Calculated properties

* cubic NaSrSnNbO6 in F-43m: HSE06+BSE binding energy E_b of the lowest-energy direct exciton 1.191 eV, BSE refractive index at 589 nm 2.103
* monoclinic C7H3F2N in P21/m: G0W0+BSE binding energy E_b of the lowest-energy direct exciton 1.849 eV, first bright exciton energy E_X 4.332 eV, BSE refractive index at 589 nm 1.672
* rhombohedral Al6MoO12 in R-3: G0W0+BSE binding energy E_b of the lowest-energy direct exciton 1.562 eV, first bright exciton energy E_X 3.796 eV, BSE refractive index at 589 nm 2.057
* monoclinic Na6H2ClF3 in Cm: HSE06+BSE binding energy E_b of the lowest-energy direct exciton 0.940 eV, first bright exciton energy E_X 4.065 eV, BSE refractive index at 589 nm 1.710
* C3H9ClSi in P21/m: HSE06+BSE binding energy E_b of the lowest-energy direct exciton 1.606 eV, first bright exciton energy E_X 5.642 eV, BSE refractive index at 589 nm 1.696
* triclinic C6H8B2O4 in P-1, under biaxial strain of +2.4% in the (010) plane: G0W0+BSE binding energy E_b of the lowest-energy direct exciton 1.533 eV, first bright exciton energy E_X 4.425 eV, BSE refractive index at 589 nm 1.726
* trigonal Ba3MgTa2O9 (barium magnesium tantalate) in P-3m1: HSE06+BSE (remark: doubtful: the reference from which the result counts may be unsound) binding energy E_b of the lowest-energy direct exciton 0.682 eV
* NaCl-type potassium bromide: G0W0+BSE binding energy E_b of the lowest-energy direct exciton 0.810 eV, first bright exciton energy E_X 6.554 eV, BSE refractive index at 589 nm 1.668 [experimental value: exciton binding energy = 700 meV (Frenkel exciton), refractive index = 1.53 (infrared window)]
* cubic CaHF (calcium hydride fluoride) in P-43m: HSE06+BSE binding energy E_b of the lowest-energy direct exciton 1.582 eV, first bright exciton energy E_X 3.470 eV, optical absorption threshold at 10 per micron 3.322 eV, R(589 nm) 8.586 %, refractive index n (λ = 589 nm) 1.829
* rhombohedral NaLiTa2O6 in R3, R3 chemical order, 100% hetero-pairs: G0W0+BSE binding energy E_b of the lowest-energy direct exciton 0.674 eV, first bright exciton energy E_X 4.614 eV, BSE refractive index at 589 nm 2.155
* hcp argon, at a pressure of 4 GPa: HSE06+BSE binding energy E_b of the lowest-energy direct exciton 1.535 eV, first bright exciton energy E_X 9.330 eV, BSE refractive index at 589 nm 1.550 [experimental value: Ar (solid, Fm-3m) at ambient pressure: exciton binding energy = 2.1 eV (single crystal, n=1 Frenkel exciton), refractive index = 1.29 (at 488 nm, 60 K)]
* hexagonal CsPbGeO3F in P-6m2: G0W0+BSE binding energy E_b of the lowest-energy direct exciton 1.016 eV, first bright exciton energy E_X 4.315 eV, BSE refractive index at 589 nm 2.003
* rhombohedral Sr2BaAsPO8 in R3m: HSE06+BSE binding energy E_b of the lowest-energy direct exciton 1.324 eV, first bright exciton energy E_X 5.763 eV, optical absorption threshold at 10 per micron 5.640 eV, R(589 nm) 8.285 %, refractive index n (λ = 589 nm) 1.808
* cubic Kr (krypton) in Im-3m: HSE06+BSE binding energy E_b of the lowest-energy direct exciton 2.036 eV, first bright exciton energy E_X 6.606 eV, BSE refractive index at 589 nm 1.472 [experimental value: Kr (solid, Fm-3m): exciton binding energy = 1.5 eV (Frenkel exciton, gap minus lowest exciton energy), refractive index = 1.346 (at 546.1 nm, solid at the triple point)]
* cubic BaZrF6 (barium hexafluorozirconate) in Fm-3m, under biaxial strain of -2.25% in the (110) plane: HSE06+BSE binding energy E_b of the lowest-energy direct exciton 3.782 eV, first bright exciton energy E_X 6.552 eV, optical absorption threshold at 10 per micron 6.686 eV, R(589 nm) 3.429 %, refractive index n (λ = 589 nm) 1.454
* orthorhombic KNbO3 (potassium niobium oxide) in Amm2, at a pressure of 2.5 GPa: HSE06+BSE binding energy E_b of the lowest-energy direct exciton 0.391 eV, first bright exciton energy E_X 3.983 eV, BSE refractive index at 589 nm 2.348 [experimental value: KNbO3 (Amm2) at ambient pressure: refractive index = 2.3]
* rhombohedral boron nitride, shear strain of +3% between the [1-100] and [11-20] directions: HSE06+BSE binding energy E_b of the lowest-energy direct exciton 0.854 eV, first bright exciton energy E_X 5.158 eV, BSE refractive index at 589 nm 2.201 [experimental value: unstrained BN (hexagonal, P63/mmc): exciton binding energy = 130 meV; unstrained BN (phase not stated): refractive index = 2.117 (at 589 nm, 4-coordinate polymorph)]
* rhombohedral CaS2C2O6F6 in R-3: G0W0+BSE binding energy E_b of the lowest-energy direct exciton 2.949 eV, first bright exciton energy E_X 8.183 eV, BSE refractive index at 589 nm 1.465
* trigonal Ba2CN2H2 in P-3m1: HSE06+BSE binding energy E_b of the lowest-energy direct exciton 0.890 eV, first bright exciton energy E_X 3.442 eV, BSE refractive index at 589 nm 2.076
* trigonal RbMgCrBr6 in P312: HSE06+BSE binding energy E_b of the lowest-energy direct exciton 2.876 eV, first bright exciton energy E_X 2.117 eV
* triclinic C4H12F4O2Se2Sn2 in P-1: HSE06+BSE binding energy E_b of the lowest-energy direct exciton 1.559 eV, first bright exciton energy E_X 3.411 eV, BSE refractive index at 589 nm 1.960
* cubic CdHfF6 in Fm-3m: HSE06+BSE binding energy E_b of the lowest-energy direct exciton 2.324 eV, optical absorption threshold at 10 per micron 6.563 eV, R(589 nm) 4.009 %, refractive index n (λ = 589 nm) 1.501
* monoclinic C2H6Zn in P21/c, at a pressure of 2 GPa: G0W0+BSE binding energy E_b of the lowest-energy direct exciton 1.074 eV, first bright exciton energy E_X 5.884 eV, BSE refractive index at 589 nm 1.870
* tetragonal Zr3GeO8 in I-42m: HSE06+BSE binding energy E_b of the lowest-energy direct exciton 0.562 eV, first bright exciton energy E_X 5.554 eV, BSE refractive index at 589 nm 2.232
* cubic MgO2 (magnesium peroxide) in Pa-3: HSE06+BSE binding energy E_b of the lowest-energy direct exciton 3.454 eV, BSE refractive index at 589 nm 1.764
* naphthalene (C10H8), at a pressure of 1 GPa: HSE06+BSE binding energy E_b of the lowest-energy direct exciton 1.164 eV, first bright exciton energy E_X 3.218 eV, BSE refractive index at 589 nm 2.025
* Fr2AsOF5 in I4mm, at 1.5 GPa: HSE06+BSE binding energy E_b of the lowest-energy direct exciton 2.463 eV, first bright exciton energy E_X 2.871 eV, BSE refractive index at 589 nm 1.603
* scheelite strontium tungstate, shear strain of +1.5% between the [001] and [100] directions: G0W0+BSE binding energy E_b of the lowest-energy direct exciton 1.807 eV, first bright exciton energy E_X 5.660 eV, BSE refractive index at 589 nm 1.873 [experimental value: unstrained SrWO4 (I41/a): refractive index = 1.8719 (at 589 nm, along c)]
* triclinic C14H14N4O6 in P-1, at a pressure of 6 GPa: G0W0+BSE binding energy E_b of the lowest-energy direct exciton 1.159 eV, BSE refractive index at 589 nm 1.889
* monoclinic C2H7NS in Cc: HSE06+BSE binding energy E_b of the lowest-energy direct exciton 1.096 eV, first bright exciton energy E_X 4.279 eV, BSE refractive index at 589 nm 1.845
* orthorhombic PbCO3 (lead carbonate) in Pmmn: HSE06+BSE binding energy E_b of the lowest-energy direct exciton 0.745 eV, first bright exciton energy E_X 4.826 eV, BSE refractive index at 589 nm 2.265 [experimental value: PbCO3 (cerussite, Pnma): refractive index = 2.08 (at 589 nm)]
* orthorhombic AlNbO4 (aluminium niobate) in Cmcm, fixed AlVO4 cell: G0W0+BSE binding energy E_b of the lowest-energy direct exciton 0.681 eV, BSE refractive index at 589 nm 2.029